Calculated properties

1. hexagonal La2O3 (P-3m1), Fe on La's site, charge +2, spin 7/2, about Cs symmetry, nucleus: La with 7 O at 2.34 to 2.72 Å, 3.41 Å from the atom with the most spin, mean of 2 alike: HSE06 (remark: hardly checked against measurements for such a metal; the isotropic part lacks core polarization) isotropic HFCC for lanthanum-139 4.03 MHz, b(¹³⁹La) (A∥ = a_iso + 2b) 0.54 MHz